LiEuZn3O5 in R3m was studied in r2SCAN, where its formation energy equals -2.00 eV/atom.
Within HSE06, Cs2AgLuBr6 in Fm-3m is found to have a formation energy of -1.74 eV/atom.
Mn2F5 in Pc was studied in r2SCAN+U, where its formation energy equals -2.77 eV/atom.
Ba2GeS4 in Pnma was studied in r2SCAN+rVV10, where its formation energy equals -1.72 eV/atom.
P2H2F4O in P-1 was studied in r2SCAN+rVV10, where its formation energy equals -1.79 eV/atom.
Within PBE, InCsS2 in I4/mcm is found to have a formation energy of -0.92 eV/atom.
Within PBE, Os7Ta3Ti4 in P4/mmm is found to have a formation energy of -0.52 eV/atom.
In the lab, MoCl4 (phase not stated) shows a formation enthalpy of -114.8 kcal/mol, or -0.9956 eV/atom (298 K). MoCl4 in P2/c was studied in r2SCAN+U+rVV10, where its formation energy equals -1.06 eV/atom.
Within r2SCAN, AuLaGe in P-6m2 is found to have a formation energy of -0.95 eV/atom.
FeNbSi in Pnma was studied in PBE, where its formation energy equals -0.62 eV/atom.
SnLiNaS2 in P4/nmm was studied in HSEsol, where its formation energy equals -0.94 eV/atom.
NiFe2P6 in Pnnm was studied in PBE, where its formation energy equals -0.51 eV/atom.